Simulation summary

[r²SCAN] Se8Ti7Zr (space group Cm, no. 8): density ρ = 6.110 g/cm³, average nearest-neighbor distance ⟨dNN⟩ = 2.561 Å, cell length a = 12.56 Å, b-axis lattice constant = 6.981 Å, lattice constant c = 9.060 Å, lattice angle β of the conventional cell = 133.6 deg
[OFR2] Ag2Ba4Ga (space group R-3m, no. 166), neutral barium monovacancy (5-fold site), 28-atom simulation cell, with respect to the elemental phases (remark: doubtful: it includes the strain energy of another functional's geometry): defect formation enthalpy ΔHf = 1.47 eV
[HSE06+D3(BJ)] Bi2InTe4 (space group R-3m, no. 166), neutral tellurium monovacancy (3-fold site), 28-atom simulation cell, with respect to the elemental phases (remark: doubtful: it includes the strain energy of another functional's geometry): defect formation enthalpy ΔHf = 1.71 eV
[r²SCAN+D4] Mg6CdZnO8 (space group C2/m), neutral O vacancy (site 2 of 4), 32-atom cell, from the pure elements: defect formation enthalpy ΔHf = 5.08 eV
[r²SCAN] Cd3S7Zn4 (space group Cm, no. 8): computed maximum gap around the Fermi energy = 1.991 eV, computed ε(lowest unoccupied) − ε(highest occupied) = 1.991 eV
[PET-OMat-S (machine-learned potential)] V2Pd (space group P4/nmm) (remark: without LO-TO splitting): maximum zone-center phonon frequency (no LO-TO splitting) = 307 cm⁻¹
[r²SCAN] Sn4BiTe5 (space group I4/m), (110) surface, 7.0 Å film: DOS near EF (about ±0.2 eV) = 0.350 states/eV per atom
[r²SCAN] Ge4SiSn5 (space group Cm, no. 8): DOS near EF (about ±0.4 eV) = 0.037 states/eV per atom
[optB88-vdW] Nb3Sb (space group Pm-3n, no. 223), neutral antisite antimony on the niobium sublattice, 32-atom simulation cell (remark: doubtful: the average over energy may be far from the value at the Fermi level itself, and can even change the other way): DOS near EF (about ±0.4 eV) = 0.656 states/eV per atom
[HSE06] SrNb2V2O11 (space group Cm), Zr substituting for V (site 1 of 2), 1 in 4: cell length a = 9.358 Å, b-axis lattice constant = 5.654 Å, lattice constant c = 9.542 Å, avg. dopant–NN distance (4 neighbors) = 1.969 Å, volumetric strain based on volume per atom = 1.914 %
[r²SCAN] MgCd2S3 (space group Cmc21), (100) surface, 6.1 Å film: ionization potential (IP) = 6.49 eV
[r²SCAN] Ge7Sn (space group C2/m, no. 12), tin-site thallium, on 1 of 4 sublattice sites: cell length a = 14.23 Å, b-axis lattice constant = 8.177 Å, lattice constant c = 7.114 Å, avg. dopant–NN distance (4 neighbors) = 2.623 Å, volumetric strain based on volume per atom = 0.296 %